{"formula": "clean Ru(0001) surface", "case": "surface Ru atom (bonded to 9 Ru, and to Al of the adsorbate; level with the adsorbate-free surface's top heavy atom; one of 3 alike) beside reacted AlMe2Cl (split into CH3Al (on Ru), CH3 (on Ru) and Cl (on Ru)), adsorbed at an areal density of 0.99/nm²", "xc": "r2SCAN on r2SCAN+rVV10 geometries", "remark": "other products may be lower", "Bader charge of Ru (ground state) [e]": -0.46, "Bader charge of Ru (with the core hole, counting its charge) [e]": -0.67, "range of the initial-state Ru 3d5/2 shifts over the like atoms (highest less lowest) [eV]": 0.06}